First-principles data

trigonal W$_{3}$MoTe$_{6}$Se$_{2}$ (#156), hole-type charge carriers; r²SCAN + spin-orbit coupling (remark: The undoped crystal's own electrons and holes change the coefficient by 10 μV/K or more up to 10¹⁹ per cm³ at 300 K, up to 10¹⁹ at 600 K and up to 10²⁰ at 900 K, and the second set's often at heavier doping and lower temperature too. Those values, of which some even have their sign reversed, hang on the gap, and on giving electrons and holes the same relaxation time. r2SCAN usually makes a gap too narrow. HSE06 gives these bands a gap of 0.30 eV); maximum S²σ/τ at 600 K for abs(S) ≥ 100 μV/K 5.6 ×10¹⁰ W/(m K² s)